Calculated properties

BaSn2Te3 (P-3m1) by PBE0 → theoretical direct band gap 1.364 eV